Simulation summary

At the r2SCAN meta-GGA level, an In atom (bonded to 5 O at 2.06 to 2.26 Å) in amorphous 10:1:1 indium-gallium-zinc oxide (quenched structure 7, no defects) (remark: such values missed their lab check, which had only other elements; a learned potential made the glass; the sign means little, as η is near 1) shows a ¹¹⁵In nuclear quadrupole coupling constant (C_Q) of 206 MHz and a quadrupolar asymmetry of 0.98. According to LAK on r²SCAN geometries, an In atom (bonded to 6 O; 3.69 Å from the defect) at an O vacancy (charge 0; the missing O was bonded to 2 In, 1 Ga and 1 Zn; nearest metals In at 1.7 Å, Ga at 1.8 Å, Zn at 2.2 Å, In at 2.4 Å and In at 3.4 Å) in amorphous 3:2:1 indium-gallium-zinc oxide (remark: such values missed their lab check, which had only other elements; a learned potential made the glass) has a ¹¹⁵In nuclear quadrupole coupling constant (C_Q) of 265 MHz. According to HSE06 on r²SCAN geometries, an In atom (bonded to 4 O at 2.05 to 2.08 Å) in In-Zn-O in the amorphous phase (In:Zn at. ratio 2:1) (quenched structure 7, no defects) (remark: such values missed their lab check, which had only other elements; a learned potential made the glass) has a ¹¹⁵In nuclear quadrupole coupling constant (C_Q) of 181 MHz. At the HSE06 on r²SCAN geometries level, an In atom (bonded to 5 O; 3.64 Å from the defect) at interstitial H (charge -1; as a hydroxyl; nearest metals Zn at 2.4 Å, In at 2.6 Å, In at 2.6 Å, In at 2.7 Å and In at 2.9 Å) in In-Zn-O in the amorphous phase (In:Zn at. ratio 5:1) (remark: such values missed their lab check, which had only other elements; a learned potential made the glass; metals trap two of the electrons, and in HSE06 such forms are almost never as stable as charge +1; includes a lasting rearrangement of the glass) shows a ¹¹⁵In nuclear quadrupole coupling constant (C_Q) of 131 MHz. At the HSE06 on r²SCAN geometries level, an In atom (with a share of the trapped electrons; neighbours O at 2.09, 2.10 and 2.18 Å; nearest metal In at 2.96 Å; 3.32 Å from the defect) at interstitial H (charge -1; as a hydroxyl; nearest metals Zn at 2.6 Å, Zn at 2.6 Å, In at 2.7 Å, In at 2.7 Å and Zn at 3.0 Å) in In-Zn-O in the amorphous phase (In:Zn at. ratio 1:1) (remark: such values missed their lab check, which had only other elements; a learned potential made the glass; it may ionize in a larger cell; metals trap two of the electrons, and in HSE06 such forms are almost never as stable as charge +1; includes a lasting rearrangement of the glass; the sign means little, as η is near 1) shows a ¹¹⁵In nuclear quadrupole coupling constant (C_Q) of 202 MHz and a quadrupolar asymmetry of 0.87. At the HSE06 on r²SCAN geometries level, an In atom (bonded to 5 O at 2.12 to 2.22 Å) in amorphous In-Ga-Zn oxide (In:Ga:Zn = 4:1:1) (defect-free, quenched sample 7) (remark: such values missed their lab check, which had only other elements; a learned potential made the glass) shows a ¹¹⁵In nuclear quadrupole coupling constant (C_Q) of 127 MHz. At the LAK on r²SCAN geometries level, an In atom (bonded to 5 O; 3.48 Å from the defect) at interstitial H (charge -1; as a hydroxyl; nearest metals In at 2.4 Å, In at 2.6 Å, In at 2.8 Å, In at 2.8 Å and In at 3.5 Å) in In-Ga-O in the amorphous phase (In:Ga at. ratio 3:1) (remark: such values missed their lab check, which had only other elements; a learned potential made the glass; it may ionize in a larger cell; metals trap two of the electrons, and in HSE06 such forms are almost never as stable as charge +1; includes a lasting rearrangement of the glass) shows a ¹¹⁵In nuclear quadrupole coupling constant (C_Q) of 231 MHz. According to LAK on r²SCAN geometries, an In atom (bonded to 6 O; 3.19 Å from the defect) at an O vacancy holding two H (charge +2; as one H on metal and a hydroxyl; the missing O was bonded to 1 In and 2 Ga; nearest metals Ga at 2.0 Å, Ga at 2.1 Å, In at 2.4 Å, In at 3.0 Å and Ga at 3.7 Å) in In-Ga-O in the amorphous phase (In:Ga at. ratio 2:1) (remark: such values missed their lab check, which had only other elements; a learned potential made the glass; the sign means little, as η is near 1) has a ¹¹⁵In nuclear quadrupole coupling constant (C_Q) of 261 MHz.